We ran PBEsol on CaZn₂P₂ (#164) (+3% biaxial strain parallel to (10-10)) and found that its calculated direct band gap is 0.909 eV.
When ordered GaTe₀.₂₅Se₀.₅S₀.₂₅ (#156) (+1% axial strain along [11-20] at fixed cross-section) is calculated with LDA, the calculated direct band gap is 0.156 eV.